DFT results

We ran r²SCAN on CaZn2(PO4)2 (space group P-1) and found that its volume is 12.7 Å³ per atom.
When orthorhombic LaPtGa2 (space group Cmcm) is calculated with r²SCAN, the volume is 20.6 Å³ per atom.
We ran r²SCAN on W5Al (space group Cmmm) and found that its volume is 15.7 Å³ per atom.
When triclinic Bi3MnNb12O36 (space group P1) is calculated with HSEsol, the volume is 12.5 Å³ per atom.